Calculated properties

- scandium oxide chloride, atomically thin sheet: HISS ionization energy 9.93 eV
- VSnS4 (P2/c), sheet, 1 layer: r2SCAN+D3(BJ) ionization energy 6.37 eV
- HgPb2Br4 (C2/m), (001) surface, 21.7 Å film: r2SCAN+rVV10 ionization energy 6.53 eV
- Ca₂ZnNAs (P2₁/m, no. 11), (100)-oriented surface, 19.0 Å film: DFT-PBEsol ionization energy 2.33 eV
- Ca₂CdO₃, film, in (001) orientation,, about 10 Å thick ({110} on the underlying cubic axes), with Mg for the outermost Ca: DFT-PBEsol ionization energy 4.57 eV
- RuNbO₄ (P-42₁m, no. 113), (100)-oriented surface, 9.6 Å film: SCAN+rVV10 ionization energy 6.42 eV
- HgGaSbTe (R3m), (11-20) surface, 11.1 Å film: MS0 ionization energy 4.85 eV
- CdHg₂Se₂Te (Cmc2₁, no. 36), (110)-oriented surface, 13.2 Å film: DFT-r2SCAN ionization energy 5.52 eV
- cadmium dibromide (R-3m, no. 166), atomically thin sheet, 3 layers: rVV10 ionization energy 7.29 eV
- GaAlNP (Pmc2₁, no. 26), (110)-oriented surface, 6.1 Å film: HISS ionization energy 6.51 eV
- CsPbBiCl₆ (P312, no. 149), (11-20)-oriented surface, 3.7 Å film: DFT-r2SCAN ionization energy 7.01 eV
- ZrS₂Br₂, substitutional chlorine impurity at the bromine site (ClBr) in a sheet, 25% Cl: HISS (remark: doubtful: the result may have an error that comes from the set-up or the analysis) ionization energy 7.19 eV
- MgB₂C₂ (Pnnm, no. 58), (001)-oriented surface, 6.9 Å film: mBEEF ionization energy 5.25 eV
- BaCuAs (P2₁3, no. 198), (001)-oriented surface, 13.2 Å film: DFT (LDA) ionization energy 3.18 eV
- ordered In₀.₅Sc₀.₅N (Pmc2₁, no. 26), (010)-oriented surface, 12.2 Å film: DFT-r2SCAN ionization energy 5.33 eV
- Li₄BaBi₂ (R-3m, no. 166), (11-20)-oriented surface, 12.1 Å film: DFT-PBEsol ionization energy 3.79 eV
- Ba₂Cu₂O₃ (C2/m, no. 12), (100)-oriented surface, 12.9 Å film: rVV10 ionization energy 3.52 eV
- scandium(III) bromide, atomically thin sheet: DFT-HSE06 ionization energy 8.13 eV
- NbO2I, sheet: DFT-r2SCAN ionization energy 5.94 eV
- In₅NAs₃Sb (R3m, no. 160), (11-20)-oriented surface, 8.4 Å film: DFT-PBEsol ionization energy 4.93 eV
- WSTe, neutral Te-on-W antisite (12-fold site) in a sheet, 36-atom cell: DFT-HSE06 ionization energy 5.01 eV
- Pb₃Sn₂Se₂Te₃ (C2/m, no. 12), (100)-oriented surface, 12.8 Å film: rSCAN ionization energy 4.44 eV
- iron(III) vanadate-IV, (001)-oriented surface, 7.1 Å film: DFT-r2SCAN (remark: not the ground state) ionization energy 6.56 eV
- indium orthoarsenate (I4₁/amd, no. 141), (110)-oriented surface, 9.7 Å film: GAM ionization energy 7.76 eV